Q: What does r2SCAN-D4//ωB97X-D3(BJ) give for the gas-phase dissociative electron attachment e⁻ + OsH2 → OsH + H⁻ (remark: not checked against measurements)?
A: The thermodynamic threshold (T = 0 K) is 2.34 eV.

Q: What does PBEsol give for the band of the bend of OH bonded to Si (the highest in wavenumber of 3 such; one mode per cell) at the reacting site before the step O-H* + SiH3(NiPr2) → O-SiH3* + HNiPr2 on amorphous SiO2 with a surface OH density of 4.1 nm⁻² (1.5 nm² cell) (remark: such values missed their lab check in r2SCAN+rVV10; one small patch, and a learned potential made the glass)?
A: The ν̃_harm is 1118 cm⁻¹.